PBEsol predicts that the Fe2P-type palladium silicide (10$\bar{1}$0) surface (film thickness 16.8 Å) has an average distance from each atom to its closest neighbor of 2.427 Å, a vertical distance between the film's topmost and bottommost nuclei of 15.23 Å and a shortest interatomic distance of 2.352 Å.
LDA predicts that TaWS4 (space group Cm) has a near-Fermi-level density of states (DOS, window half-width ≈ 0.4 eV) of 0.328 states/eV per atom.
PBE gives the CuZnS$_{4}$ (001) surface (space group P2$_{1}$/c, monoclinic) (film thickness 5.9 Å) a work function Φ of 5.35 eV.
r2SCAN+SOC predicts that the (0001) surface of Ge (germanium) (space group P6$_{3}$/mmc, hexagonal) (film thickness 12.4 Å) has a near-Fermi-level density of states (DOS, window half-width ≈ 0.2 eV) of 0.430 states/eV per atom.
r2SCAN gives HfTa$_{2}$Si$_{9}$C$_{12}$ (space group P31m, trigonal) a near-Fermi-level density of states (DOS, window half-width ≈ 0.4 eV) of 0.184 states/eV per atom.
PBE gives TaNbCTe (space group Imm2, orthorhombic) (remark: without LO-TO splitting) a highest optical phonon frequency at Γ of 459 1/cm.
PBEsol gives a neutral vacant Pd site in PdAu (space group R$\bar{3}$m, rhombohedral) (+1% biaxial strain in the (0001) plane (cubic {111}), 32-atom supercell, Au-rich conditions) (remark: doubtful) a formation energy of 1.29 eV.
PBE+D3(BJ) gives an ultrathin sheet of rhombohedral antimony selenide (space group R$\bar{3}$m, rhombohedral) (2L) an electron affinity (EA) of 4.90 eV. As measured, Sb2Se3 (Pnma) has an electron affinity of 4.15 eV.